Calculated properties

Task: estimate the NEVPT2 result for ZnHfN2 (P3m1, #156).
Answer: energy of Co²⁺'s ⁴T1(F) band 0.85 eV and energy of Co²⁺'s ⁴T1(P) band 2.38 eV

Task: estimate the NEVPT2 result for wurtzite ZnSe (P63mc).
Answer: energy of Co²⁺'s ⁴T1(F) band 0.77 eV and energy of Co²⁺'s ⁴T1(P) band 2.32 eV